BiMoO4 in Pnna, No. 52 | r2SCAN+rVV10 (remark: the magnetic order is undecided) | magnetic moment 0.1 μ_B/atom
Na3Ga3Te2O12 in Ia-3d, No. 230 | DFT-r2SCAN | magnetic moment 0.0 μ_B/atom
ZnBeGe2N4 in Pc, No. 7 | DFT-r2SCAN | magnetic moment 0.0 μ_B/atom
Ni3Se8 in R-3, No. 148 | OFR2 | magnetic moment 0.1 μ_B/atom
Ag8Rh7SbS16 in Cm, No. 8 | r2SCANh | magnetic moment 0.0 μ_B/atom
delta-tantalum mononitride | DFT-r2SCAN | magnetic moment 0.0 μ_B/atom
Ho2NiAs2 in P6_3/mmc, No. 194 | DFT-r2SCAN (remark: 4f moments left out) | magnetic moment 0.0 μ_B/atom
Hf2ZrGaN in Cmcm, No. 63 | r2SCAN+rVV10 | magnetic moment 0.0 μ_B/atom
PdGa24B7N32 in P1, No. 1 | DFT-r2SCAN (remark: the magnetic order is undecided) | magnetic moment 0.0 μ_B/atom
Li4Ni5Co3O16 in Cm, No. 8 | r2SCAN+U (remark: the magnetic order is undecided) | magnetic moment 0.0 μ_B/atom
CoAs2O6 in P-31m, No. 162 | DFT-HSE06 | magnetic moment 0.0 μ_B/atom
Sc4Sb3S in R-3m | r2SCAN+rVV10 | magnetic moment 0.0 μ_B/atom
KPrCdTe3 in Cmcm, No. 63 | r2SCAN+rVV10 (remark: 4f moments left out) | magnetic moment 0.0 μ_B/atom
TiW3B4 in Amm2 | DFT-r2SCAN | magnetic moment 0.0 μ_B/atom
YCr2Si2C in P4/mmm, No. 123 | DFT-r2SCAN | magnetic moment 0.0 μ_B/atom
TiZn in Fd-3m, No. 227 | DFT-r2SCAN | magnetic moment 0.6 μ_B/atom